## B1 sodium fluoride
r²SCAN+rVV10 results
frequency of the lowest-lying optic mode at the zone centre: 273 cm⁻¹
maximum phonon frequency ω<sub>max</sub> at Γ (with NAC): 428 cm⁻¹

## Zn2(NH2)F3 in Cm
r²SCAN+rVV10 results
frequency of the lowest-lying optic mode at the zone centre: 112 cm⁻¹
maximum phonon frequency ω<sub>max</sub> at Γ (with NAC): 3534 cm⁻¹
mean polar phonon frequency: 177 cm⁻¹

## ZrSnF6 in P2/c
r²SCAN+rVV10 results
frequency of the lowest-lying optic mode at the zone centre: 47 cm⁻¹
maximum phonon frequency ω<sub>max</sub> at Γ (with NAC): 590 cm⁻¹
smallest principal static dielectric constant: 10.02

## In<sub>2</sub>Cd<sub>2</sub>Sr in I4/mmm, no. 139
DFT (PBEsol) results
frequency of the lowest-lying optic mode at the zone centre: 53 cm⁻¹
ω<sub>max</sub>(Γ) without LO-TO splitting: 166 cm⁻¹
frequency of Sr vibrating in phase with its periodic images: 80 cm⁻¹

## BaPd8P in Fm-3m
DFT (PBEsol) results
frequency of the lowest-lying optic mode at the zone centre: -56 cm⁻¹
ω<sub>max</sub>(Γ) without LO-TO splitting: 347 cm⁻¹

## MoP<sub>2</sub>H in R-3m, no. 166
r²SCAN+rVV10 results
frequency of the lowest-lying optic mode at the zone centre: 68 cm⁻¹
maximum phonon frequency ω<sub>max</sub> at Γ (with NAC): 2387 cm⁻¹

## MgCuP in Pnma
r²SCAN+rVV10 results
frequency of the lowest-lying optic mode at the zone centre: 76 cm⁻¹
maximum phonon frequency ω<sub>max</sub> at Γ (with NAC): 363 cm⁻¹

## Re<sub>2</sub>Bi<sub>4</sub>O<sub>13</sub> in P2<sub>1</sub>, no. 4
r²SCAN+rVV10 results
frequency of the lowest-lying optic mode at the zone centre: 27 cm⁻¹
maximum phonon frequency ω<sub>max</sub> at Γ (with NAC): 992 cm⁻¹
smallest principal static dielectric constant: 11.99

## Cd<sub>2</sub>RbCsF<sub>6</sub> in P4/mmm, no. 123
r²SCAN+rVV10 results
frequency of the lowest-lying optic mode at the zone centre: 60 cm⁻¹
maximum phonon frequency ω<sub>max</sub> at Γ (with NAC): 482 cm⁻¹

## TlAsTe2 in R-3m
r²SCAN+rVV10 results
frequency of the lowest-lying optic mode at the zone centre: 37 cm⁻¹
maximum phonon frequency ω<sub>max</sub> at Γ (with NAC): 174 cm⁻¹

## arsenopyrite-type RuSbTe
r²SCAN+rVV10 results
frequency of the lowest-lying optic mode at the zone centre: 83 cm⁻¹
maximum phonon frequency ω<sub>max</sub> at Γ (with NAC): 280 cm⁻¹
mean polar phonon frequency: 186 cm⁻¹

## Li2AlCl5 in P21
r²SCAN+rVV10 results
frequency of the lowest-lying optic mode at the zone centre: 47 cm⁻¹
maximum phonon frequency ω<sub>max</sub> at Γ (with NAC): 539 cm⁻¹